DFT results

crystal, system, functional, remark, ΔG(lower → upper point) at T = 25 °C using the barrier-determining pair from ωB97M-V [kJ/mol]
Si–Si cleavage step in silicon wet etching by aqueous OH⁻ with N(CH3)4⁺ (cluster model SiH(SiH3)2-SiH3), "3 more waters included explicitly, 1 mol dm⁻³ etchant with its components already associated, proceeds associatively", B3LYP-D4/C-PCM, this method missed its lab check, 77.6
B–O hydrolysis by H2O(l) in borosilicate glass modeled as the BF2–OSi(OH)3 cluster, associative reaction in pure water with 3 more waters included explicitly, B3LYP-D4/C-PCM, this method missed its lab check, 48.9
the aqueous cleavage of the Si-Si bond of Si(SiH3)2(OH)-SiH3 (a cluster model of silicon) by acid hydrolysis with H3O⁺, "3 further explicit waters, etchant at 1 mol/L, direct path with no adduct", B3LYP-D4/C-PCM, "this method missed its lab check; probably too high, as the hydronium must stay beside the bond", 168.4
Si–N bond cleavage by F⁻ in the silicon nitride cluster model Si(NH2)F2-N(SiH3)2 in aqueous solution, "3 additional explicit water molecules, 1 M etchant, associative mechanism", B3LYP-D4/C-PCM, "this method missed its lab check; probably overstates the barrier, as another protonated group would leave first; ωB97M-V's Si-N barriers are far below those from measured etch rates", 64.4
reaction in which Br2 in water oxidizes the gallium–phosphorus bond of the GaP model cluster GaCl2(H2O)-PH2, "explicit solvation by 3 extra waters, 1 molar etchant, oxidation in more than one elementary step", B3LYP-D4/C-PCM, "this method missed its lab check; the metal has fewer neighbors than in many solids, so may react far more easily than its film; the metal may hold too few waters; ωB97M-V's barriers on metals are below measured ones", 12.6
the aqueous cleavage of the Si-Si bond of Si(GeH3)(SiH3)(OH)-SiH3 (a cluster model of SiGe) by OH⁻, "3 further explicit waters, etchant at 1 mol/L, associative path", B3LYP-D4/C-PCM, this method missed its lab check, 68.1
Si–Ge bond cleavage in Si(OH)3-GeH3 (a cluster model of SiGe) by HF2⁻ in aqueous solution, "3 additional explicit water molecules, 1 M etchant, associative mechanism", B3LYP-D4/C-PCM, this method missed its lab check; ωB97M-V's barriers for Ge and SiGe are far above those from measured etch rates, 53.1
cleavage of the Si–Ge bond by aqueous F⁻ in the SiH2(OH)-GeH3 cluster model of SiGe, "3 additional explicit water molecules, 1 M etchant, associative mechanism", B3LYP-D4/C-PCM, "this method missed its lab check; rough, as its top isn't a saddle; ωB97M-V's barriers for Ge and SiGe are far above those from measured etch rates", 51.7
"Si(OH)3-OGe(OH)3 + OH⁻ reaction (aqueous, Si-O cleavage, SiGe oxide cluster model)", "3 additional explicit water molecules, 1 M etchant, associative mechanism", B3LYP-D4/C-PCM, this method missed its lab check, 67.8
"the aqueous cleavage of the Zn-O bond of Zn(OH)(H2O)2-OIn(OH)2(H2O) (a cluster model of an oxide of In, Ga, Zn or Sn, such as IGZO or ITO) by HF with H3O⁺", "3 further explicit waters, etchant at 1 mol/L, its parts already together, a path on which the metal first binds the new group", B3LYP-D4/C-PCM, "this method missed its lab check; the metal has fewer neighbors than in many solids, so may react far more easily than its film; the metal may hold too few waters; ωB97M-V's barriers on metals are below measured ones; forms with a further bridge, which can be much lower, were left out", 40.7
cleavage of the Sc–O bond by aqueous F⁻ in the Sc(OH)F(H2O)-OSc(OH)2(H2O) cluster model of Sc2O3, "3 extra explicit H2O, [etchant] = 1 M, incoming ligand coordinates to the metal first", B3LYP-D4/C-PCM, "this method missed its lab check; the metal has fewer neighbors than in many solids, so may react far more easily than its film; the metal may hold too few waters; ωB97M-V's barriers on metals are below measured ones; forms with a further bridge, which can be much lower, were left out", 50.1
Si-Sn bond oxidation in an aqueous medium with HO2⁻ as the oxidant (SiGeSn represented by a SiH3-SnH3 cluster), "explicit solvation by 3 extra waters, 1 molar etchant, oxidation in more than one elementary step", B3LYP-D4/C-PCM, this method missed its lab check, 45.1
the aqueous cleavage of the Ge-O bond of Ge(OH)F2-OGe(OH)3 (a cluster model of GeO2) by HF, "3 further explicit waters, etchant at 1 mol/L, associative path", B3LYP-D4/C-PCM, this method missed its lab check, 35.8
ethylenediamine-mediated aqueous Si–N bond hydrolysis in the Si(OH)3-N(SiH3)2 cluster model of SiN_x, "3 additional explicit water molecules, 1 M etchant, associative mechanism", B3LYP-D4/C-PCM, this method missed its lab check; ωB97M-V's Si-N barriers are far below those from measured etch rates, 67.0
aqueous-phase reaction of H3PO4 with SiH3–OSiH3 (hydrogen silsesquioxane cluster model) that breaks the Si–O bond, "direct mechanism with no adduct intermediate, 3 additional explicit waters, etchant concentration 1 mol/L", B3LYP-D4/C-PCM, this method missed its lab check; a lower path may exist, 69.6
hydrolysis of the Si–C bond in Si(OH)3-CH2SiH3 (a cluster model of SiC or SiCO) by water in aqueous solution, "1 further explicit water, in pure water, direct path with no adduct", B3LYP-D4/C-PCM, this method missed its lab check, 213.2
Ge–Si bond cleavage in GeH2(SiH3)-SiH3 (a cluster model of SiGe) by HF2⁻ in aqueous solution, "direct mechanism with no adduct intermediate, 3 additional explicit waters, etchant concentration 1 mol/L", B3LYP-D4/C-PCM, this method missed its lab check; ωB97M-V's barriers for Ge and SiGe are far above those from measured etch rates, 175.1
aqueous reaction of [BF3-F]⁻ with H3O⁺ that splits the B-F bond by acid hydrolysis, "direct mechanism with no adduct intermediate, 3 additional explicit waters, etchant concentration 1 mol/L", B3LYP-D4/C-PCM, this method missed its lab check, 125.3
"Si(NHSiH3)2(NH2)-NH2 + H2O reaction in aqueous solution (H2PO4⁻-assisted Si–N cleavage, silicon nitride cluster model)", "3 additional explicit water molecules, 1 M etchant, associative mechanism", B3LYP-D4/C-PCM, this method missed its lab check; ωB97M-V's Si-N barriers are far below those from measured etch rates, 58.8
the aqueous cleavage of the Si-O bond of Si(CH3)3-OSiH3 (a cluster model of a low-k organosilicate) by water (helped by ethylenediamine), "3 further explicit waters, etchant at 1 mol/L, associative path", B3LYP-D4/C-PCM, this method missed its lab check, 93.0
aqueous oxidation of the Si-H bond of SiH(SiH3)2-H (a cluster model of silicon) by H2O2 with H3O⁺, "3 more explicit waters, c(etchant) = 1 mol/L, etchant preassembled, oxidation in one step", B3LYP-D4/C-PCM, this method missed its lab check, 114.9
aqueous Al-O scission with HCl as the etching species (Al(OH)F(H2O)-OAl(OH)2(H2O) cluster for Al2O3), "3 additional explicit water molecules, 1 M preassociated etchant, incoming ligand binds to the metal first", B3LYP-D4/C-PCM, "this method missed its lab check; the metal has fewer neighbors than in many solids, so may react far more easily than its film; the metal may hold too few waters; ωB97M-V's barriers on metals are below measured ones; forms with a further bridge, which can be much lower, were left out", 65.0
the aqueous cleavage of the In-N bond of In(OH)2(H2O)-NHIn(OH)2(H2O) (a cluster model of InN) by acid hydrolysis with H3O⁺, "3 further explicit waters, etchant at 1 mol/L, hydrolysis", B3LYP-D4/C-PCM, "this method missed its lab check; the metal has fewer neighbors than in many solids, so may react far more easily than its film; the metal may hold too few waters; ωB97M-V's barriers on metals are below measured ones; forms with a further bridge, which can be much lower, were left out", 75.2
"the aqueous cleavage of the Si-H bond of Si(OH)-H on an edge of a ten-atom cage cut from silicon and capped with H, as on a (100) face (a cluster model of silicon) by OH⁻", "3 further explicit waters, etchant at 1 mol/L, associative path", B3LYP-D4/C-PCM, this method missed its lab check, 74.2